Computed values

WSSe [Pmma]
functional: rVV10
hole effective mass mh* harmonically averaged over directions: 0.799 m₀

Ni₃RuCo₄Si₃Ge [Pm]
functional: PET-OMat-S (machine-learned potential)
cell volume per atom: 11.3 Å3/atom